Calculated properties

Hf2IrRhCo2Ga2 (space group P-4m2) was studied in OFR2 (remark: doubtful: it includes the strain energy of another functional's geometry), where its mixing energy relative to HfRhCoGa and HfIrCoGa in the F$\bar{4}$3m structure equals -1.046 meV/atom.